When monoclinic TiV2O6 (Cm, No. 8) is calculated with r2SCAN+U, the bulk elastic modulus is 151 GPa.